Calculated properties

[N12] CdKSbCl6(11-20) surface (P312), 10.3 Å thick (remark: doubtful: it includes the strain energy of another functional's geometry): surface energy = 0.08 J/m²
[HSE12] Al5P2As2Sb(11-20) surface (R3m), 8.0 Å thick (remark: doubtful: it includes the strain energy of another functional's geometry): surface energy = 0.76 J/m²
[DFT (r2SCAN)] Ni2Co5Rh(100) surface (Pmmn), 8.1 Å thick (remark: doubtful: it includes the strain energy of another functional's geometry): surface energy = 2.20 J/m²
[DFT-PBEsol] TiZrHf2N4(11-20) surface (P3m1), 4.6 Å thick: surface energy = 2.79 J/m²
[DFT-PBEsol] GaO (Imm2), (110) surface, 8.6 Å film: surface energy = 1.93 J/m²
[DFT-PBEsol] In2Ga2BAs5 (R3m), (11-20) surface, 6.0 Å film: surface energy = 0.41 J/m²
[DFT (LDA)] In2O3 (Pbcn), (010) surface, 8.3 Å film (remark: doubtful: it includes the strain energy of another functional's geometry): surface energy = 1.62 J/m²
[DFT (r2SCAN)] Pd7Mn3(100) surface (C2/m), 13.6 Å thick (remark: not the ground state; doubtful: it includes the strain energy of another functional's geometry): surface energy = 1.64 J/m²
[hybrid DFT (HSE06)] TaAs(11-20) surface (P63/mmc), 10.0 Å thick (remark: doubtful: it includes the strain energy of another functional's geometry): surface energy = 1.82 J/m²
[DFT (r2SCAN)] RbMgAgTe2 (I-4m2), (100) surface, 6.7 Å film: surface energy = 0.47 J/m²
[PET-OMAD-S (machine-learned potential)] AlSc2Y2N5(100) surface (C2/m), 14.1 Å thick: surface energy = 2.72 J/m²
[DFT-PBEsol] PdIr2Cr(11-20) surface (R-3m), 4.0 Å thick: surface energy = 2.89 J/m²
[TM] Cs4PtO4 (I4/m), (100) surface, 8.5 Å film (remark: doubtful: it includes the strain energy of another functional's geometry): surface energy = 0.44 J/m²
[hybrid DFT (HSE06)] LaSbO4 (I41/a), (001) surface, 5.8 Å film: surface energy = 0.76 J/m²
[MACE-MPA-0 (machine-learned potential)] La2BiTe (R-3m), (11-20) surface, 6.9 Å film: surface energy = 0.71 J/m²
[DFT-PBEsol] PtK2Sb2(100) surface (Cmcm), 10.3 Å thick: surface energy = 0.27 J/m²
[DFT (LDA)] OsSbTe(110) surface (P21/c), 8.9 Å thick (remark: doubtful: it includes the strain energy of another functional's geometry): surface energy = 1.73 J/m²
[MACE-MPA-0 (machine-learned potential)] NbMoN (P3m1), (11-20) surface, 6.2 Å film: surface energy = 2.12 J/m²
[HISS] alpha-NaVO3 (C2/c), (001) surface, 11.1 Å film (remark: doubtful: it includes the strain energy of another functional's geometry): surface energy = 0.48 J/m²
[DFT-PBEsol] Fe3B(010) surface (Pnma), 9.8 Å thick: surface energy = 3.35 J/m²
[DFT-PBEsol] Sc2InSe (P63/mmc), (11-20) surface, 7.3 Å film: surface energy = 1.05 J/m²
[EAM (force field)] AgPd4(010) surface (Immm), 7.8 Å thick: surface energy = 1.48 J/m²
[DFT (r2SCAN)] SrKSb(11-20) surface (P63/mmc), 11.5 Å thick: surface energy = 0.51 J/m²
[DFT-PBEsol] Co5Rh2(11-20) surface (R-3m), 6.4 Å thick: surface energy = 2.65 J/m²
[DFT (r2SCAN)] Sc5MgN6(010) surface (C2/m), 14.2 Å thick: surface energy = 2.84 J/m²
[DFT-PBEsol] VBaN3(100) surface (Cmcm), 4.2 Å thick (remark: doubtful: the cells may differ in a second way, such as a distortion that only some of them made, so their differences needn't come from the stated change): surface energy = 1.28 J/m²
[DFT (r2SCAN)] Zn4Mg5(100) surface (I4/mmm), 17.5 Å thick: surface energy = 0.80 J/m²
[PET-MAD-S 1.6 (machine-learned potential)] AgCu8 (R-3), (10-11) surface, 3.8 Å film: surface energy = 1.87 J/m²
[hybrid DFT (HSE06)] Al3PtRu2(101) surface (P4/mmm), 8.6 Å thick (remark: doubtful: it includes the strain energy of another functional's geometry): surface energy = 2.66 J/m²
[DFT-PBEsol] W4Mo5 (I4/mmm), (110) surface, 20.0 Å film: surface energy = 3.27 J/m²
[PBEsol+SOC] RuCoSrGe2(100) surface (I-4m2), 4.1 Å thick (remark: doubtful: it includes the strain energy of another functional's geometry): surface energy = 1.54 J/m²
[MACE-MPA-0 (machine-learned potential)] NiCoLa2O6(11-20) surface (R-3), 5.4 Å thick: surface energy = 0.80 J/m²